First-principles data

compound  symmetry  case  theory  Nb magnetic moment [μB]  relaxation volume [Å3]  d_min(Nb-Zr) [Å]
hexagonal zirconium (Zr)  P63/mmc  substitutional Nb  r²SCAN  0  -5.8  3.14